{"compound": "KAlSTe", "space_group": "I2_12_12_1, no. 24", "method": "DFT (r2SCAN)", "electron effective mass [m₀]": 0.33}